Simulation summary

Q: What does r2SCAN+SOC give for a neutral hydrogen interstitial in SnPdHf in P6₃mc, #186 (36-site supercell)?
A: The density of electronic states g(E) within roughly 0.4 eV on either side of the Fermi level is 0.225 states/eV per atom.

Task: estimate the HSE06 result for the (010) surface of Sr2CaAu in Pnma (20.6 Å film).
Answer: calculated Eg 0.00 eV

Task: estimate the PBEsol result for a (112̄0) slab of GaTl₂LiF₆ in P3̄m1, #164 (slab thickness = 5.9 Å).
Answer: E_vac − E_VBM 7.09 eV

Q: What does LDA give for a substitutional zinc impurity at the magnesium site (13-fold site) in AgRhMg₆ in C2/m, #12 (sublattice concentration 1/24) (remark: doubtful: it includes the strain energy of another functional's geometry)?
A: The energy of substitution is 0.24 eV.

Task: estimate the optB88-vdW result for a (1 0 0) slab of Ta₂TiSi₂ in P4/mbm, #127 (slab thickness = 6.6 Å).
Answer: density of electronic states g(E) within roughly 0.2 eV on either side of the Fermi level 1.082 states/eV per atom

Q: What does HSEsol give for SbPS₃ in Pmn2₁, #31?
A: The calculated Eg is 1.28 eV.

Task: estimate the r²SCAN result for Al₂VTi₃C₂ in P3̄m1, #164.
Answer: a-axis length 3.007 angstrom and c-axis length 27.15 angstrom

Q: What does LDA give for a neutral Sr-on-In antisite in SrMgIn2Al in I-4m2 (25-atom cell, from the pure elements) (remark: doubtful: it includes the strain energy of another functional's geometry)?
A: The defect formation enthalpy ΔHf is 1.91 eV.

Task: estimate the HSE06 result for a (1 1 1) slab of ordered Mg₂Si₀.₂₅Sn₀.₇₅ in Pm3̄m, #221 (slab thickness = 7.7 Å).
Answer: conduction band minimum below the vacuum level 2.83 eV

Q: What does r2SCAN+D3(BJ) give for a 2D sheet of VTe₂ in R3m, #160 (4-layer stack) (remark: doubtful)?
A: The E_vac − E_VBM is 5.12 eV.

Q: What does TM give for a (101̄0) slab of SrRa₂Po₃ in P3̄m1, #164 (slab thickness = 13.1 Å) (remark: doubtful: the cell's symmetry or starting geometry may have kept it from a lower structure)?
A: The E_vac − E_VBM is 3.71 eV.

Q: What does PBEsol give for a (0 0 1) slab of NiFe₅Hf₆ in Immm, #71 (slab thickness = 19.8 Å)?
A: The electron work function is 4.29 eV.